DFT results

Crystal, Space group, Theory, Basal-plane ρe-ph at 300 K [μΩ cm], Phonon resistivity ρph parallel to c at T = 300 K [μΩ cm], Electron-phonon coupling parameter, Average distance an electron travels between collisions at 300 K [nm]
trigonal Hf₂Zr₂CN₃, P3m1, r2SCAN, 35.48, 15.92, 0.516, 6.512